DFT results

With r²SCAN, we obtain for TiPt8Zn2 (C2/m) a g(E_F) of 0.89 per eV per atom.
Calculations on orthorhombic LiCrN₂ (Pna2₁, orthorhombic) with HSE06 yield a computed minimum direct band gap of 0.39 eV.
Calculations on the 119Sn Mössbauer spectrum of Sc6SnSi2Se3 (C2/m) with r²SCAN yield a tin isomer shift referenced to SnO₂ or CaSnO₃ of 2.02 mm/s, a Mössbauer quadrupole splitting of tin of -0.87 mm/s, a zz component of the Sn electric-field-gradient tensor in its principal axis system of 9.27 ×10²¹ V/m² and a Sn quadrupolar asymmetry parameter η_Q of 0.92.
With r2SCAN+U shifted to the HSE06 gap, we obtain for triclinic NaMo₃O₄(PO₄)₃ (P-1, triclinic) a refractive index at 589 nm in a direction 33° from the a axis of 1.91, a 589 nm refractive index for polarization 37° off the c-axis of 1.95 and a principal refractive index at 589 nm (36° from b) of 2.06.
With r2SCAN+rVV10, we obtain for orthorhombic MoTe₂ (Cmce, orthorhombic) a hole mass along the a-axis of 1.3 mₑ, a hole effective mass along the b axis of 1.4 mₑ and a hole effective mass along c of 1.8 mₑ.
Calculations on SrTi(PO4)2 (C2/m) with r2SCAN shifted to the HSE06 gap yield an E_onset (direct absorption, α = 1/μm) of 4.42 eV, a computed blueshift of the absorption onset from the bandgap of 0.07 eV, an E_onset (direct absorption, α = 10/μm) of 4.86 eV, an absorption coefficient at 589 nm from direct transitions of 0.00 per μm and a maximum theoretical PV efficiency for a 0.5-micrometer-thick absorber (direct absorption only) of 0.0 %.
Calculations on monoclinic ScV₃O₉ (C2/c, monoclinic) with r²SCAN yield a single-crystal elastic constant C44 of 15.6 GPa, a single-crystal elastic constant C55 of 33.7 GPa, a single-crystal elastic constant C66 of 32.9 GPa, a single-crystal elastic constant C15 of -4.2 GPa, a single-crystal elastic constant C25 of 7.6 GPa and a single-crystal elastic constant C35 of 8.2 GPa.
With r²SCAN, we obtain for V4W5 (C2/m) an average V Bader charge of 0.73 e and an average W Bader charge of -0.58 e.
Calculations on monoclinic BaPt₅Si₁₂ (C2/m, monoclinic) with r²SCAN yield an average Ba Bader charge of 1.29 e, an average Pt Bader charge of -1.74 e and an average Si Bader charge of 0.62 e.
With r2SCAN+rVV10, we obtain for orthorhombic TiGeSe₃ (Pnma, orthorhombic) a single-crystal elastic constant C44 of 11.9 GPa, a single-crystal elastic constant C55 of 15.4 GPa and a single-crystal elastic constant C66 of 27.3 GPa.
Calculations on tetragonal GdAgTe₂ (P-42₁m, tetragonal) with r2SCAN+rVV10 yield a density of states effective mass for electrons of 0.76 mₑ, a N_c at 300 K of 1.6e+19 per cm³, an energy distance to the next-lowest conduction band with the same spin orientation of 0.04 eV, a m_h of 0.45 mₑ, a hole density-of-states effective mass of 0.44 mₑ and a N_V (300 K) of 7.4e+18 per cm³.
With r2SCAN+rVV10, we obtain for monoclinic FrHBrCl (Pm, monoclinic) an average Fr Bader charge of 0.88 e, an average H Bader charge of 0.37 e, an average Br Bader charge of -0.69 e and an average Cl Bader charge of -0.55 e.
Calculations on orthorhombic NbNiRhIr (Pmmm, orthorhombic) with r²SCAN yield a mean atoms-in-molecules (AIM) basin volume for Nb of 11.7 Å^3, a mean atoms-in-molecules (AIM) basin volume for Ni of 11.2 Å^3, a mean atoms-in-molecules (AIM) basin volume for Rh of 15.2 Å^3 and a mean atoms-in-molecules (AIM) basin volume for Ir of 17.6 Å^3.
Calculations on orthorhombic Rb₂LaNb₂O₇ (Cmcm, orthorhombic) with r²SCAN yield a minimum Nb–O interatomic distance of 1.84 Å, a minimum La–O interatomic distance of 2.49 Å and a minimum Rb–O interatomic distance of 2.82 Å.
Calculations on triclinic C₆H₂₆N₄O₁₀S₂ (P-1, triclinic) with r2SCAN+rVV10 yield a N 2p orbital occupancy per atom of 3.8, an occupied N 2p band center relative to the valence band maximum of -6.63 eV, a S 3p orbital occupancy per atom of 1.2 and an occupied S 3p band center relative to the valence band maximum of -5.54 eV.
Calculations on tetragonal CrPd₄PtP (P4/mmm, tetragonal) with r²SCAN yield a P 3p orbital occupancy per atom of 3.4 and a band center ε_3p − E_F of occupied P states of -5.55 eV.
Calculations on monoclinic C₁₂H₆N₄ (C2/c, monoclinic) with r2SCAN+rVV10 yield an effective mass m_n* for electrons 10° away from the c axis of 1.8 mₑ, a m_e* along b of 3.3 mₑ and an electron effective mass at 10° from the normal to the bc plane of 5.2 mₑ.
With r2SCAN+rVV10 shifted to the HSE06 gap, we obtain for C14H11NO2 (P-1) an E_onset (direct absorption, α = 1/μm) of 3.65 eV, a computed blueshift of the absorption onset from the bandgap of 0.09 eV, an E_onset (direct absorption, α = 10/μm) of 4.78 eV, an absorption coefficient at 589 nm from direct transitions of 0.00 per μm and a maximum theoretical PV efficiency for a 0.5-micrometer-thick absorber (direct absorption only) of 0.6 %.
Calculations on monoclinic Cu₈Au₂Si (C2/m, monoclinic) with r²SCAN yield a Cu 3d orbital occupancy per atom of 9.8, a band center ε_3d − E_F of occupied Cu states of -3.09 eV, an Au 5d orbital occupancy per atom of 9.7, a band center ε_5d − E_F of occupied Au states of -5.05 eV, a Si 3p orbital occupancy per atom of 3.4 and a band center ε_3p − E_F of occupied Si states of -4.48 eV.
With r²SCAN, we obtain for tetragonal Sc₄CoAu₃ (P4/mmm, tetragonal) a Drude plasma energy ħΩ_p of 5.02 eV, a root-mean-square Fermi velocity of 5.90 ×10⁵ m/s, a ρλ of 12.2 ×10⁻¹⁶ Ω m², a minimum plasma frequency of 3.94 eV, a highest plasma frequency ω_p in any direction of 5.48 eV and a ρλ along the most favorable axis of 10.2 ×10⁻¹⁶ Ω m².
Calculations on YPd5As (P4/mmm) with r²SCAN yield a resistivity–mean free path product along the worst axis of 27.7 ×10⁻¹⁶ Ω m².
Calculations on orthorhombic ScAgGa₂ (Cmcm, orthorhombic) with r²SCAN yield an unscreened plasma energy of the conduction electrons of 4.31 eV, a minimum Drude plasma frequency over polarization directions of 3.83 eV, a lowest plasmon excitation energy of 13.75 eV, an opaque-surface solar absorptance α_sol of 43 %, a visible light transmittance of a 10 nm film of 22 % and a hyperbolic bandwidth of 0.00 eV.
With r²SCAN, we obtain for monoclinic Y₃Ag₄Ga₂ (C2/m, monoclinic) a mean atoms-in-molecules (AIM) basin volume for Y of 16.4 Å^3, a mean atoms-in-molecules (AIM) basin volume for Ag of 25.0 Å^3 and a mean atoms-in-molecules (AIM) basin volume for Ga of 22.1 Å^3.
Calculations on trigonal La₆Cu₆O₁₇ (P312, trigonal) with r²SCAN yield an O 2p orbital occupancy per atom of 4.8 and a band center ε_2p − E_F of occupied O states of -2.83 eV.